First-principles data

Q: What does HSE06-D3(BJ)//r2SCAN+rVV10 give for the reaction [C6H5N]H* + Hf(NMe2)4 → [C6H5N]Hf(NMe2)3* + HNMe2 (Hf(NMe2)4 = tetrakis(dimethylamido)hafnium) at a full inhibitor layer of aniline (bound by aniline + OH* → C6H6N* + H2O; 2.7 per nm²), less one molecule per cell, on a-MoO3 with 4.1 OH/nm² (Mo native oxide model) (1.46 nm² cell) (remark: not checked against measurements; a higher saddle may lie on the way; a structure isn't fully relaxed; from a constrained structure, not a true saddle; its electronic state is in doubt; one patch of a glass that a learned potential made)?
A: The saddle-point energy relative to the isolated reactants is -0.78 eV and the transition-state energy relative to the adsorbed state is 1.14 eV.